DFT results

[TASK] N at an O vacancy near the interface of amorphous Al2O3 with ZnO(11-20), in the ZnO, 0.5 Å away from interface 1 (remark: one site in one model; one charge is only metastable; the defect moves or rebonds away from this site; includes a wider rearrangement of the stack; an unsure charge correction; its depth differs with its charge; the same calculation in HSE06 missed its lab check): energy of the +5/+3 transition level relative to the valence-band edge of ZnO = -0.48 eV, energy of the +4/+3 transition level relative to the valence-band edge of ZnO = -1.03 eV